OH adsorbed on the Mo(110) surface at an ethylbenzene precoverage of 1.7 nm⁻², 1.75 nm² cell, PhEt: ethylbenzene by r²SCAN+rVV10//rev-vdW-DF2 (remark: the same calculation in rev-vdW-DF2 missed its lab check on clean surfaces; the search may have missed a lower arrangement of the layer; the clean surface's cell may differ in width) -> change in adsorption energy relative to the clean surface (positive = weaker binding) 0.20 eV
CH$_3$CH(CH$_3$)OH on EtCp-precovered Ru(0001) (1.9 EtCp/nm²), 1.59 nm² cell by rev-vdW-DF2 (remark: this method missed its lab check on clean surfaces; the clean surface's cell may differ in width) -> change in adsorption energy relative to the clean surface (positive = weaker binding) 0.13 eV